Computed values

| Crystal | Case | Functional | Intrinsic atomic orbital partial charge on zinc [e] | Intrinsic atomic orbital charge on the ethylenediaminetetraacetate ligand [e] | IAO partial charge of the OH ligand [e] | Most positive IAO partial charge among the hydrogen atoms [e] |
|---|---|---|---|---|---|---|
| [Zn(C10H12N2O8)(OH)]³⁻ in aqueous solution | distorted octahedral, singlet, ligand bound by 2 amine N and 3 carboxyl O; ligand, in any protonation state: ethylenediaminetetraacetate | ωB97M-V/SMD//B3LYP-D4 with no outer waters | 1.52 | -3.66 | -0.86 | 0.359 |